DFT results

Crystal, Theory, Remark, Result
orthorhombic BaPbO3 (100) covered by orthorhombic YF3 (010), r2SCAN+rVV10, -, work of separation per unit area 0.88 J m⁻²; shortest distance across the interface 2.23 Å; interfacial dipole energy 0.96 eV
Pa-3 MgSe2(100) on I-42d ZnGeP2(110), r2SCAN+rVV10, -, work of separation per unit area 0.63 J m⁻²; shortest distance across the interface 2.24 Å; interfacial dipole energy -0.23 eV
Ca (111) on a B-terminated CuAl2-structured Mo2B (001) substrate, r2SCAN+rVV10, -, interface separation energy 2.35 J m⁻²; work of adhesion (capped at twice the metal surface energy) 1.12 J m⁻²; wetting angle 0 °; equilibrium interfacial distance d_0 1.97 Å
Cmcm Ta3N5(001) on P-3m1 Pr2O3(0001), r2SCAN+rVV10, -, work of separation per unit area 2.18 J m⁻²; shortest distance across the interface 1.90 Å; interfacial dipole energy -0.12 eV
P63/mmc Cr2AlC(0001) on P4/nmm NdSF(001), r2SCAN+rVV10, this method failed a lab check: work of separation, work of separation per unit area 2.34 J m⁻²
Cmcm HfTe5(021) on F-43m CdTe(110), r2SCAN+rVV10, this method failed a lab check: work of separation, work of separation per unit area 0.16 J m⁻²
trigonal SrMg2Bi2 (0001) covered by SiC (110) (F-43m), r2SCAN+rVV10, -, work of separation per unit area 1.58 J m⁻²; shortest distance across the interface 2.14 Å; interfacial dipole energy 1.45 eV
cubic Ca (111) covered by rhombohedral PdCoO2 (01-12), r2SCAN+rVV10, -, work of separation per unit area 2.68 J m⁻²; shortest distance across the interface 2.12 Å; work function of PdCoO2 minus that of Ca 1.87 eV